Al2SeS [P63mc], sheet, 1 layer / PBEsol+D3(BJ) (remark: doubtful) / ionization potential 6.12 eV
rhombohedral Zn5SSe2Te2 (11-20) surface [#160], 8.1 Å thin film / DFT (PBEsol) / theoretical smallest direct gap 1.826 eV